DFT results

## amorphous InGaZnO4 of low density (5.24 g/cm³), Ga atom (bonded to 4 O; 3.76 Å from the defect) at an O vacancy holding one H (charge +1; as H on metal; the missing O was bonded to 1 In and 2 Zn; nearest metals Zn at 1.8 Å, In at 2.2 Å, Zn at 2.9 Å, Ga at 3.1 Å and Ga at 3.2 Å)
DFT (r2SCAN) results
remark: such values missed their lab check; a learned potential made the glass
NQCC C_Q for Ga-71: 17.5 MHz
electric field gradient asymmetry parameter: 0.74